Within optB88-vdW, MgFe2O3 (space group C2/m) (at 1.5 GPa) (remark: not the ground state) is found to have a net magnetic moment μ of 0.00 μB per atom.
MnPt5Fe2 (space group I4/mmm) was studied in r²SCAN (remark: not the ground state), where its net magnetic moment μ equals 1.58 μB per atom.
InFe₂Mn (space group Fm3̄m, #225) was studied in PBEsol+SOC (remark: not the ground state), where its net magnetic moment μ equals 1.85 μB per atom.
Within LDA, MnNaSb (space group P4/nmm, #129) is found to have a net magnetic moment μ of 0.00 μB per atom.
VFeCoGa (space group F-43m) (+1.6% biaxial strain in the (001) plane) was studied in N12, where its net magnetic moment μ equals 0.25 μB per atom.
InEu₃O (space group Pm3̄m, #221) was studied in PBEsol+SOC, where its net magnetic moment μ equals 4.18 μB per atom.
NiPd5 (space group P-62m) was studied in WC, where its net magnetic moment μ equals 0.42 μB per atom.
MnLa₂O₄ (space group I4/mmm, #139) was studied in PBEsol (remark: not the ground state), where its net magnetic moment μ equals 0.51 μB per atom.